- Al0.83Sc0.17N (wurtzite), In content 4.17% of cation sites, cell and ions relaxed to zero stress, single Al38Sc8In2N48 SQS cell: HSE06 (remark: not checked against measurements) lattice constant a 3.195 Å, lattice constant c 5.040 Å
- amorphous HfO2 with 6.7 × 10¹⁴ OH cm⁻² originally, after conversion of 3.3 × 10¹⁴ cm⁻² of them to Br, reaction OH(surface) + 1/2 Br2(g) → Br(surface) + 1/2 O2(g) + 1/2 H2(g), 1.20 nm² supercell: rev-vdW-DF2//r2SCAN+rVV10 (remark: not checked against measurements; a rebuilt layer, which a real surface needn't reach; one patch of a glass that a learned potential made) mean reaction energy (from zero up to this coverage) 1.57 eV
- glassy Ga2O3, O atom (bonded to 3 Ga at 1.89 to 1.95 Å), defect-free, melt-quenched sample 2: HSE06 on r2SCAN geometries (remark: such values missed their lab check; a learned potential made the glass) quadrupole coupling C_Q of ¹⁷O 5.74 MHz
- hydrogenated a-Si containing 10 atomic percent hydrogen (represented by H12Si108), one triplet O2 molecule, static, min.-energy site, 1 cell, d(center–nearest atom) = 2.39 Å in pristine glass, min. contact d(O···H) = 2.43 Å: r2SCAN+rVV10 (remark: a learned potential made the glass; the search can miss sites where the gas takes an electron or reacts; for the intact gas, which may also react with the glass) Bader charge of the molecule -0.17 e, share of the free molecule's spin that stays on it 0.93, bond length in the molecule 1.240 Å, largest displacement of an atom of the glass 0.12 Å, strain energy of the glass 0.03 eV
- elementary step SiBr2N(CH3)2* → N(CH3)2* + SiBr2* over the Si termination of hexagonal MoSi2(10-11): optB88-vdW//rev-vdW-DF2 (remark: the same calculation in rev-vdW-DF2 missed its lab check; the saddle has no imaginary mode on a rigid slab; the barrier may be too low, as DFT didn't follow the whole path) activation barrier from the adsorbed reactant 0.40 eV
- F-covered W(110) at a coverage of 14.2 F atoms/nm², starting from the clean surface, reaction 1/2 F2(g) → F(surface), 0.85 nm² supercell: r2SCAN+rVV10 (remark: this method missed its lab check) mean reaction energy (from zero up to this coverage) -4.16 eV, mean reaction energy (from 10.6 per nm² up to this coverage) -4.04 eV
- CH3C(CH)O(a) → CH3CCH(a) + O(a) on TiN(100)-N/Ti: RPBE//rev-vdW-DF2 (remark: not checked against measurements) reaction energy (each species adsorbed separately) 1.08 eV
- CH3C(CH2)NH2/δ-Ni2Si(100) (Ni-terminated, axes b < a < c): detailed balance with unit sticking on r2SCAN+rVV10//rev-vdW-DF2 (remark: the same calculation in rev-vdW-DF2 missed its lab check on binding energies) log10 of the desorption rate constant in s⁻¹ (200 °C) -3.6, log10 of the desorption rate constant in s⁻¹ (300 °C) 0.2, log10 of the desorption rate constant in s⁻¹ (400 °C) 2.8